KNaGeF6 [P4/nmm] by r²SCAN → ρ_calc 3.01 g/cm^3, cohesive energy 4.19 eV/atom
LaRuSiH [P4/nmm] by r²SCAN → ρ_calc 6.55 g/cm^3, energy above the lowest-energy combination of other phases 7 meV per atom, cohesive energy 5.17 eV/atom, electronic density of states at the Fermi level N(EF) 0.29 per eV per atom
lead tetrafluoride (PbF4) [I4122] by GGA-PBE → magnetization M 0.00 μ_B/atom
Nb5CuP3 [Amm2] by r²SCAN → ρ_calc 7.60 g/cm^3, energy above the lowest-energy combination of other phases 157 meV per atom, electronic density of states at the Fermi level N(EF) 0.55 per eV per atom
Hf4Ni7Ga4 [P-43m] by GGA-PBE → shear modulus G 42.9 GPa, elastic modulus 117 GPa
CoBC4N4 [P42/mmc] by r²SCAN → ρ_calc 1.08 g/cm^3, energy above the lowest-energy combination of other phases 432 meV per atom, cohesive energy 5.90 eV/atom
YCuSe2 [P3m1] by r2SCANh → computed bandgap energy 2.00 eV
RuSi4P4 [C2] by r²SCAN → formation energy from the elements -0.33 eV/atom
Hf2Au2Sn [P42/mnm] by r²SCAN → atomic volume 20.0 Å³/atom
Ga5Al(BO3)6 [P-1] by r²SCAN → ρ_calc 4.77 g/cm^3, energy above the lowest-energy combination of other phases 2 meV per atom, cohesive energy 5.98 eV/atom
RbGd3Cu2O6 [R-3m] by GGA-PBE → magnetization M 0.00 μ_B/atom
TaMnFe4Ge2 [R-3m] by GGA-PBE → formation energy from the elements -0.17 eV/atom
Ca3CoRhO6 [C2/c] by r2SCAN+U → current spin polarization P (maximized over direction) 0.0 %, maximal altermagnetic spin-splitting energy 0.00 eV, average AM spin splitting 0.000 eV, energy gain of the most stable altermagnetic configuration over the lowest non-altermagnetic one -32.6 meV per magnetic atom
CeScS2 [R-3m] by GGA-PBE → ρ_calc 5.07 g/cm^3, energy above the lowest-energy combination of other phases 12 meV per atom, cohesive energy 5.61 eV/atom, electronic density of states at the Fermi level N(EF) 1.32 per eV per atom
CsLu(SO4)2 [P-3m1] by r²SCAN → atomic volume 18.1 Å³/atom
actinium oxide (Ac2O3) [P-3m1] by r²SCAN → ρ_calc 9.09 g/cm^3, cohesive energy 6.71 eV/atom; vs expt.: density = 9.19 g/cm³ (hexagonal La2O3 type, X-ray diffraction)